First-principles data

Q: What does DFT-r2SCAN give for Sn3PtS7Te in #160 (+2% uniaxial strain along [0001])?
A: The cell volume per atom is 24.7 Å³/atom.

Q: What does MACE-MPA-0 (machine-learned potential) give for MnFe3Co3 in Fmm2 (+1.2% uniaxial strain along [010])?
A: The strain energy is 1.088 meV atom⁻¹ and the σ_uniaxial (tensile > 0) is 2.596 GPa.

Task: estimate the mBEEF result for TiTeSe2 in #6 (+2.4% uniaxial strain along [100]) (remark: doubtful: the average over energy may be far from the value at the Fermi level itself, and can even change the other way).
Answer: N(E) within ~0.2 eV of E_F 0.164 states/eV per atom

Q: What does DFT-r2SCAN give for MoMn3Pd12 intermetallic in #123?
A: The N(E) within ~0.4 eV of E_F is 0.689 states/eV per atom, the spin polarization P close to the Fermi level is 0.02 % and the maximum spin magnetic moment on a single atom is 4.144 μ_B.